DFT results

Crystal & Case & Theory & Remark & Result \\
\hline
amorphous SiO2 with 4.1 OH per 100 Å² of surface & reaction O-H* + Ru(tmm)(CO)3 → O-Ru(CO)3(tmm·H)* (Ru(tmm)(CO)3 = tricarbonyl(trimethylenemethane)ruthenium) at a full inhibitor layer of acetic acid (bound by AcOH + OH* → C2H3O2* + H2O; 3.4 per nm²), in-plane cell area 1.45 nm² & optB88-vdW//r2SCAN+rVV10 & not checked against measurements; one patch of a glass that a learned potential made; the slab has a lower form & reaction energy (from the separated reactants to the adsorbed products) 0.56 eV \\
SiO_ads → O_ads + Si_ads on the (211) surface of rhodium & - & optB88-vdW//rev-vdW-DF2 & not checked against measurements & reaction energy (each species adsorbed separately) 0.29 eV \\
Si(001)-(2×1)-H surface with the in-plane lattice strained −1.5% from its unstrained value & reaction H* + H* → H2(g) (recombinative desorption) at the two atoms of one dimer (Si-H and Si-H), in-plane supercell area 2.29 nm² & rev-vdW-DF2//r2SCAN+rVV10 & not checked against measurements & reaction energy (to the separated products) 1.96 eV; reaction energy (to the adsorbed products, before desorption) 1.89 eV; desorption energy of the gaseous product 0.07 eV \\
elementary step Al(CH3CH(CH2)CH3)2* + RuCl2(CO)3* → Al(CH3CH(CH2)CH3)2Cl* + RuCl(CO)3* over RuAl(100) with Al termination & - & RPBE//rev-vdW-DF2 & this method puts whole depositions too far uphill & reaction energy (each species adsorbed separately) -0.80 eV \\
bare Cu(111) & reaction HfCp2Cl2 → Hf(C5H5)2Cl* + Cl* (HfCp2Cl2 = dichlorobis(cyclopentadienyl)hafnium) at a full inhibitor layer of butanethiol (bound by BuSH → C4H9S* + ½ H2; 6.1 per nm²), less one molecule per cell,, 1.48 nm² cell & r2SCAN+rVV10 & not checked against measurements; a product has no bond to the surface, and might desorb; a surface atom is drawn up, over an unknown barrier; the inhibitors move aside, over an unknown barrier & reaction energy (from the separated reactants to the adsorbed products) 1.10 eV \\
TiN(100) (clean surface) & reaction AlMe2(OiPr) → AlMe2* + OiPr* (AlMe2(OiPr) = isopropoxodimethylaluminium), in-plane cell area 1.16 nm² & optB88-vdW//r2SCAN+rVV10 & not checked against measurements; a structure isn't fully relaxed & reaction energy (from the separated reactants to the adsorbed products) -1.20 eV \\
Langmuir–Hinshelwood step cyclo[C(CC)CCC(CH2)CHCH](a) + O(a) → cyclo[C(CC)CCC(CH)CHCH](a) + OH(a) over Ru(10-15) & - & rev-vdW-DF2 & not checked against measurements & reaction energy (each species adsorbed separately) 0.66 eV \\
organosilicate glass (SiCOH) with one methyl group to three Si (modelled as Si30C10O55H30) & reaction Si-O + HF → Si-F + H-O of one molecule with one Si-O bond, mean over 3 typical bonds & rev-vdW-DF2 on r2SCAN+rVV10 geometries & the same calculation in r2SCAN+rVV10 missed its lab check on reaction energies; the glass is a bond-switching model & reaction energy (from the free gas and the empty glass, negative if favourable) 0.07 eV \\
dissociation of adsorbed SiHOH into adsorbed SiOH and H on Mo(111) & - & RPBE//rev-vdW-DF2 & not checked against measurements & reaction energy (each species adsorbed separately) -0.26 eV \\
the reaction CHC* → CH* + C* on Co(0001) & - & optB88-vdW//rev-vdW-DF2 & not checked against measurements & reaction energy (each species adsorbed separately) 0.47 eV \\
GeSe2 with an amorphous structure & reaction Se-Se + HF → Se-F + H-Se of one molecule with one Se-Se bond, at one 2.31 Å bond picked as typical, with the attacked Se bonded to 1 Se and 1 Ge, and the leaving Se to 1 Se and 1 Ge at an angle of 100° to the bond & PBE0-D3(BJ) on r2SCAN+rVV10 geometries & the same calculation in r2SCAN+rVV10 missed its lab check on reaction energies; a learned potential made the glass; the attacked bond doesn't fully break & reaction energy (from the free gas and the empty glass, negative if favourable) 1.99 eV \\
elementary step AlH2(N(CH3)2)* → AlH2* + N(CH3)2* over the Al/Sc-terminated Al3Sc(111) slab & - & optB88-vdW//rev-vdW-DF2 & this method puts whole depositions too far uphill & reaction energy (each species adsorbed separately) 0.31 eV \\
reaction Hf(N(CH3)2)2* → Hf(CH3NCH2)(N(CH3)2)* + H* on Si-terminated HfSi(210) (axes b < c < a) & - & optB88-vdW//rev-vdW-DF2 & this method puts whole depositions too far uphill & reaction energy (each species adsorbed separately) 0.06 eV \\
hydrogen loss from adsorbed CH3N (CH3N* → CH2N* + H*) on the Mo/Si-terminated (110) slab of tetragonal MoSi2 & - & RPBE//rev-vdW-DF2 & not checked against measurements & reaction energy (each species adsorbed separately) 0.50 eV \\
the reaction HMe-amd* → Me-amd* + H* on Si-terminated MnP-type RhSi(011) (axes b < a < c) & HMe-amd: N,N'-dimethylacetamidine, Me-amd: N,N'-dimethylacetamidinate & r2SCAN+rVV10//rev-vdW-DF2 & not checked against measurements & reaction energy (each species adsorbed separately) -0.19 eV \\
otherwise bare Si(001)-2×1 with one Ge atom in the nearest like top site that isn't bonded to the site & reaction H* + H* → H2(g) (recombinative desorption) at the two atoms of one dimer (Si-H and Si-H), in-plane supercell area 2.36 nm² & r2SCAN+rVV10 & not checked against measurements & reaction energy (to the separated products) 2.07 eV; reaction energy (to the adsorbed products, before desorption) 2.01 eV; desorption energy of the gaseous product 0.06 eV \\